Computed values

At the HSE12 level, intermetallic La2AgCu [Pmn21, orthorhombic] shows a density of states within about 0.2 eV of the Fermi level of 0.457 states/eV per atom.

According to LDA, a (110) slab of calcium zinc germanide (Ca2Zn3Ge) [Pmc21, orthorhombic] (d_slab = 11.4 Å) has a density of states within about 0.2 eV of the Fermi level of 0.457 states/eV per atom.

At the BEEF-vdW level, a (010) slab of Hf3BSe3 [P21/m, monoclinic] (d_slab = 8.9 Å) shows a density of states within about 0.2 eV of the Fermi level of 0.330 states/eV per atom.

At the rev-vdW-DF2 level, a (110) slab of intermetallic Nb5Cu [P4/mmm, tetragonal] (d_slab = 9.3 Å) shows a density of states within about 0.2 eV of the Fermi level of 1.077 states/eV per atom.